Computed values

formula & symmetry & functional & splitting between the lowest and next conduction bands at the conduction band minimum [eV] & minimum splitting between the top two valence bands near the VBM [eV] & m$_h$* along the lightest direction [m_0] & effective hole mass m$_h$* along the direction of largest mass [m_0] & absolute VBM offset between spin channels [eV] & splitting between the top two valence bands at the VBM [eV] & measured \\
\hline
SiC & Cmc2$_1$ & DFT-r2SCAN & 0.55 & 0.04 & 0.36 & 2.05 & 0.00 & 0.11 & SiC (α, hexagonal, P63mc): hole mass = 1 m_e \\